First-principles data

According to r²SCAN, Mn7ZnN2 in P4/mmm has an atomic volume of 12.1 Å^3/atom.

At the r²SCAN level, Sn8IrW7O32 in P1 shows a shear modulus of 47 GPa and a Young modulus of 117 GPa.

At the r²SCAN level, a FeGa4(110) slab in Im-3m (remark: on (110), next to Ga) shows a ΔE‡_diss(H2O*, r²SCAN) of 0.63 eV, a kinetic barrier to dissociative adsorption of H2O gas with the r2SCAN meta-GGA of 0.31 eV and an ETS(H2O dissociation, r²SCAN) of 0.312 eV.

According to r²SCAN, LaMg6Zn2 in P4/mmm has an incompressibility of 46 GPa.

At the r²SCAN level, Zn8Ti7TcN16 in P1 (remark: the magnetic order is undecided) shows a net spin moment of 0.03 Bohr magnetons per atom.

At the r²SCAN level, the (110) surface of NiB in Cmcm (no spin) shows an E_surf of 2.05 J m-2.

According to r²SCAN, a TmPd6Bi(110) slab in Fm-3m has an E_vac − EF of 4.20 eV.

According to r2SCAN+rVV10, a Cu2ZnGeTeSe3(021) slab in Cm has an E_surf of 0.56 J m-2.

At the r²SCAN level, ZrTa2C3 in P-3m1 shows a shear modulus of 216 GPa and a Young modulus of 523 GPa.

At the r2SCAN+rVV10 level, a RbAgHfTe3(11-1) slab in P21/m shows an E_surf of 0.44 J m-2.

According to HSE06, Ba2AgO3 in Immm has a calculated band gap Eg of 1.25 eV.

According to HSE06+D3, Ge2Sb2Te4S in P-3m1 has a calculated band gap Eg of 0.23 eV.